At the PET-OMat-S (machine-learned potential) level, a v<sub>Zr</sub>[0] center in ZrPtS<sub>3</sub>Te [P3m1] (24-atom simulation cell, with respect to the elemental phases) (remark: doubtful: it includes the strain energy of another functional's geometry) shows a defect formation enthalpy ΔH<sub>f</sub> of 7.03 eV.

According to r²SCAN, a v<sub>As</sub>[0] center (site 8 of 8) in In<sub>3</sub>GaAl<sub>4</sub>As<sub>8</sub> [Pm] (32-atom simulation cell, with respect to the elemental phases) has a defect formation enthalpy ΔH<sub>f</sub> of 3.32 eV.

At the GGA-PBEsol level, a Li<sub>i</sub>[0] center in Rb<sub>2</sub>AuCl [R-3m] (28-atom simulation cell, with respect to the elemental phases) (remark: doubtful) shows a defect formation enthalpy ΔH<sub>f</sub> of 0.03 eV.

According to r²SCAN, a v<sub>Zn</sub>[0] center in Sc<sub>2</sub>ZrZn [P4/mmm] (32-atom simulation cell, with respect to the elemental phases) has a defect formation enthalpy ΔH<sub>f</sub> of 1.65 eV.

According to vdW-DF-cx, a Zr<sub>Ti</sub>[0] center in ZrTiPt<sub>2</sub>Si<sub>2</sub> [P-4m2] (48-atom simulation cell, with respect to the elemental phases) (remark: doubtful: it includes the strain energy of another functional's geometry) has a defect formation enthalpy ΔH<sub>f</sub> of -0.27 eV.

According to rev-vdW-DF2, a Mg<sub>Ga</sub>[0] center in MgPdGa [P-6m2] (36-atom simulation cell, with respect to the elemental phases) (remark: doubtful: it includes the strain energy of another functional's geometry) has a defect formation enthalpy ΔH<sub>f</sub> of 0.50 eV.

According to BEEF-vdW, a neutral Al vacancy in Ti3MoAl2 [P-3m1] (54-atom cell, from the pure elements) (remark: doubtful: it includes the strain energy of another functional's geometry) has a defect formation enthalpy ΔH<sub>f</sub> of 2.62 eV.

According to LDA, an As<sub>Al</sub>[0] center (site 1 of 2) in Ga<sub>4</sub>Al<sub>2</sub>PAs<sub>5</sub> [P1] (24-atom simulation cell, with respect to the elemental phases) (remark: doubtful: it includes the strain energy of another functional's geometry) has a defect formation enthalpy ΔH<sub>f</sub> of 2.38 eV.

According to LDA, a neutral Hg-on-Te antisite (next to 3 Cd and 1 Zn) in Cd4HgZnTe6 [R3] (24-atom cell, from the pure elements) (remark: doubtful: it includes the strain energy of another functional's geometry) has a defect formation enthalpy ΔH<sub>f</sub> of 2.50 eV.

At the BEEF-vdW level, a v<sub>Al</sub>[0] center (site 4 of 4) in In<sub>2</sub>Al<sub>4</sub>PSb<sub>5</sub> [P1] (24-atom simulation cell, with respect to the elemental phases) (remark: doubtful: it includes the strain energy of another functional's geometry) shows a defect formation enthalpy ΔH<sub>f</sub> of 2.38 eV.

At the r²SCAN+rVV10 level, a Se<sub>Pt</sub>[0] center (next to 6 Se) in SnPt<sub>2</sub>SSe<sub>5</sub> [P3m1] (36-atom simulation cell, with respect to the elemental phases) shows a defect formation enthalpy ΔH<sub>f</sub> of 1.96 eV.

According to r²SCAN+SOC, a v<sub>Pd</sub>[0] center (site 1 of 4) in MgTi<sub>2</sub>Pd<sub>9</sub> [P4/mmm] (48-atom simulation cell, with respect to the elemental phases) (remark: doubtful: it includes the strain energy of another functional's geometry) has a defect formation enthalpy ΔH<sub>f</sub> of 1.61 eV.